Within GGA-PBEsol, a neutral Nb vacancy in NbMo2RuN4 (space group P3m1) (32-atom cell, from the pure elements) is found to have a defect formation energy of 2.8 eV.

Within r²SCAN, a neutral Ta monovacancy (next to 8 Ta) in Ta3W (space group P4/mmm) (32-atom cell, W-rich) is found to have a defect formation energy of 2.8 eV.

A neutral Hg vacancy (site 1 of 4) in Hg2ZnSTe2 (space group Cm) (36-atom cell, from the pure elements) was studied in HSE (remark: doubtful: it includes the strain energy of another functional's geometry), where its defect formation energy equals 1.2 eV.

Within PET-OMAD-S (machine-learned potential), a neutral Ti monovacancy (site 5 of 5) in Ti7WCu8 (space group Amm2) (32-atom cell, from the pure elements) is found to have a defect formation energy of 2.8 eV.

A neutral Zr interstitial in Zr3NO (space group R-3) (30-atom cell, from the pure elements) was studied in MACE-MPA-0 (machine-learned potential), where its defect formation energy equals 4.7 eV.

A neutral Ga-on-V antisite (site 1 of 2) in V5RuGa2 (space group P-4m2) (32-atom cell, from the pure elements) was studied in GGA-PBEsol, where its defect formation energy equals 0.3 eV.

A neutral Rh vacancy in CaRh3Sn2 (space group P6mm) (36-atom cell, from the pure elements) was studied in r²SCAN, where its defect formation energy equals 1.2 eV.

A neutral W monovacancy (5-fold site) in W2CrTeO12 (space group P1) (32-atom cell, from the pure elements) was studied in r²SCAN, where its defect formation energy equals 17.6 eV.

Within HSE, a neutral La interstitial in LaRuIrP2 (space group P4/nmm) (30-atom cell, from the pure elements) (remark: doubtful: it includes the strain energy of another functional's geometry) is found to have a defect formation energy of 6.3 eV.

Within GGA-PBEsol, a neutral Si-on-Mn antisite in YMnVSi2 (space group I-4m2) (25-atom cell, from the pure elements) (remark: doubtful) is found to have a defect formation energy of 0.1 eV.

Within r²SCAN, a neutral Se vacancy (site 1 of 3) in Sc5GeSe5 (space group P-1) (33-atom cell, from the pure elements) is found to have a defect formation energy of 4.4 eV.

Within DFT-LDA, a neutral Sc vacancy in Mg7Sc (space group Fm-3m) (64-atom cell, Sc-rich) (remark: doubtful: it includes the strain energy of another functional's geometry) is found to have a defect formation energy of 1.1 eV.